Simulation summary

At the r²SCAN level, Mg3Be2Se3Te2 [R3m, #160] (at 4 GPa) shows a volume of 19.3 Å³ per atom. At the rev-vdW-DF2 level, Ge9C7 [P3m1] shows a volume of 13.9 Å³ per atom. At the optB88-vdW level, LaTlTe2 [R-3m, #166] shows a lowest optical phonon at the zone centre (negative if imaginary) of 42.29 cm⁻¹. According to PBEsol, Ag2FeCuSb2O8 [P-4, #81] has a volume of 14.5 Å³ per atom. At the PET-OMat-S (machine-learned potential) level, Fe2CoAlC [P4/mmm, #123] shows a lowest optical phonon at the zone centre (negative if imaginary) of 168.2 cm⁻¹. At the OFR2 level, zinc hexafluorotitanate (ZnTiF6) [P-31c, #163] shows a formation energy of -3.00 eV per atom. At the HSE06 level, cesium tetrafluoromanganate(II) (Cs2MnF4) [I4/mmm, #139] shows a calculated band gap of 4.50 eV. At the r²SCAN level, Cd4Te3Se [P-43m] (+0.8% biaxial strain in the (001) plane) shows an electron effective mass of 0.09 electron masses. At the PBEsol level, Fe4SnC2Se [P-6m2, #187] shows a formation energy of 0.09 eV per atom. According to HSE06, CaGa2AsPO7 [R3, #146] has a lattice constant a of 5.119 Å, a lattice constant c of 23.96 Å, a density of 3.641 g/cm³ and a mean distance to the nearest neighbour of 1.777 Å. At the MACE-MPA-0 (machine-learned potential) level, SrPdZnAsSb [P4/nmm, #129] shows a formation energy of -0.63 eV per atom. At the HSE06 level, Au3InSb2 [Cmcm, #63] (uniaxial [100] strain of +1%) shows a calculated band gap of 0.00 eV. According to vdW-DF-cx, Ti3Pt2NiSi3 [Imm2, #44] (remark: doubtful: it includes the strain energy of another functional's geometry) has a formation energy of -0.87 eV per atom. At the DD-RSH-CAM level, ordered CuZn0.5Cd0.5GaS3 [P1, #1] (-2.4% isotropic strain within the (001) plane) shows a calculated band gap of 2.25 eV. According to vdW-DF-cx, ZrMn6GaGe5 [P-6m2] has a density of states within about 0.4 eV of the Fermi level of 0.646 states/eV per atom, a spin polarisation near the Fermi level of 24.75 % and a largest spin moment on one atom of 1.973 μB. According to rev-vdW-DF2, Pt4CuZn3 [I4/mmm, #139] has a calculated band gap of 0.00 eV.